r²SCAN predicts that Au8Li [I4/mmm] has a density of 17.14 g/cm³, a mean distance to the nearest neighbour of 2.841 Å, a lattice constant a of 8.713 Å, a lattice constant c of 4.038 Å and a mean distance from the Au site to its 12 nearest neighbours of 2.894 Å.